Calculations on a Se vacancy with added 2 F near the interface of amorphous Al2O3 on monolayer WSe2 (at a depth of 1.6 Å in single-layer WSe$_{2}$ from interface 1) with HSE06+D3(BJ) (remark: one site in one model; a metastable level; the passivant doesn't stay bonded at the defect; includes a wider rearrangement of the stack; this method missed its lab check) yield a transition level above valence band of monolayer WSe2 (-1/-2) of 1.54 eV.